{"compound": "α-cristobalite SiO2(101) with 4.9 single silanols per nm²", "system": "band of the Hf-Cl stretch of Cl bonded to Hf (the lower in wavenumber of 2 such; one mode per cell) at the reacting site after the step Ta-O-H* + HfCl4 → Ta-O-HfCl3* + HCl (earlier: TaCl5 binds at O-H and loses Cl as HCl, then H2O replaces the grafted group's Cl with OH, releasing HCl (four times)), 1.6 nm² cell", "method": "DFT (PBEsol)", "remark": "such values missed their lab check in r2SCAN+rVV10; the product may have lower forms; less sure, as it couples to atoms that were held", "harmonic frequency [1/cm]": 305}
{"compound": "Ru(0001) with a (2×2) O adlayer at quarter-monolayer coverage in hcp hollows", "system": "band of the C-C stretch of CH bonded to two C and Pt (mixed with the bend of CH bonded to two C and Pt; the 2nd highest in wavenumber of 4 such; one mode per cell) at the reacting site after the step Pt(MeCp)Me3 → C9H15Pt* + H* (Pt(MeCp)Me3 dissociates at a C-H bond of the ring's methyl), supercell cross-section 1.0 nm²", "method": "DFT (PBEsol)", "remark": "such values missed their lab check in r2SCAN+rVV10; the product may have lower forms", "harmonic frequency [1/cm]": 1356}
{"compound": "4H-SiC", "space_group": "P63mc", "system": "B on Si's site next to Be on Si's site, 4H polytype, charge -1, C1 symmetry, local vibrational mode: the 3rd highest of 3, mostly of atoms other than the defect's B and Be, in a phonon gap", "method": "HSE06 at r²SCAN's lattice", "remark": "its lab check passed, but had no case like this", "harmonic vibrational frequency [1/cm]": 714}
{"compound": "ZnO", "system": "S–vacancy complex (S(O)–V(Zn)), charge -2, Cs symmetry, further mode above the host's phonon bands: the 3rd highest of 3, largest on an O with 3 Zn as neighbours", "method": "DFT (r2SCAN)", "harmonic vibrational frequency [1/cm]": 614}
{"compound": "HfZrO4", "space_group": "Pc", "system": "O–O complex (O(i)–O(i)), polar orthorhombic phase, Hf and Zr in alternate (001) planes, charge +2, at a 3-fold site of O, C1 symmetry, local vibrational mode: the highest of 3, mainly a stretch of O-O", "method": "RPBE at r²SCAN's lattice", "remark": "its lab check passed, but had no case like this; the structure may be metastable in r2SCAN", "harmonic frequency calculated in the 96-atom host supercell with one k-point [1/cm]": 916}
{"compound": "Ir(111), with a quarter layer of O in fcc hollows (2×2)", "system": "band of the symmetric C-H stretch of CH2 bonded to C and Ir (one mode per cell) at the reacting site after the step Ru(EtCp)2 → C14H17Ru* + H* (Ru(EtCp)2 dissociates at a C-H bond of an ethyl's CH3), 1.0 nm² cell", "method": "rev-vdW-DF2", "remark": "such values missed their lab check in r2SCAN+rVV10; the product may have lower forms", "harmonic frequency [1/cm]": 2927}
{"compound": "hydroxylated monoclinic HfO2(-111), with 2.3 terminal OH and 2.3 bridging OH per nm²", "system": "band of the Hf-O stretch of OH bonded to Hf (mixed with the torsion of OH bonded to Hf; one mode per cell) at the reacting site before the step OH* + MeSO3H → O3SMe* + H2O, 1.3 nm² cell", "method": "r²SCAN+rVV10", "remark": "such values missed their lab check in r2SCAN+rVV10", "harmonic frequency [1/cm]": 536}
{"compound": "GaP", "system": "P interstitial, charge 0, Cs symmetry, local vibrational mode: the highest of 3 found about its light atoms, mainly a stretch of P-P", "method": "RPBE at r²SCAN's lattice", "harmonic frequency calculated in the 64-atom host supercell with one k-point [1/cm]": 521}
{"compound": "(0001) face of beta-Si3N4 carrying 6.0 NH2 sites and 6.0 NH sites per nm²", "system": "band of the antisymmetric Si-N stretch of N bonded to Hf and two Si (one mode per cell) at the reacting site after the step N-H* + HfBr4 → N-HfBr3* + HBr, supercell cross-section 1.5 nm²", "method": "DFT (PBEsol)", "remark": "such values missed their lab check in r2SCAN+rVV10; the product may have lower forms", "harmonic frequency [1/cm]": 1036}
{"compound": "MgO", "system": "Ti–H complex (Ti(Mg)–H(i)), charge +1, C3v symmetry, local vibrational mode: the 2nd highest of 2, 2-fold degenerate", "method": "PBEsol at r²SCAN's lattice", "harmonic vibrational frequency [1/cm]": 1458}
{"compound": "GaSb", "system": "Be–vacancy complex (Be(Ga)–V(Sb)), charge +2, C3v symmetry, local vibrational mode: the 2nd highest of 2", "method": "PBEsol at r²SCAN's lattice", "harmonic frequency calculated in the 64-atom host supercell with one k-point [1/cm]": 258}
{"compound": "hexagonal La2O3(0001) hydroxylated to 10.0 OH groups per nm²", "system": "gain peak (mostly the O-H stretch of OH bonded to three La) in the infrared difference spectrum (after less before, reacting groups only, field normal to the surface, 20 cm-1 line width) of the step O-H* + MoO2Cl2 → O-MoO2Cl* + HCl, supercell cross-section 1.2 nm²", "method": "r²SCAN+rVV10", "remark": "such values missed their lab check in r2SCAN+rVV10; one of several forms of this termination; the product may have lower forms", "harmonic frequency [1/cm]": 3795}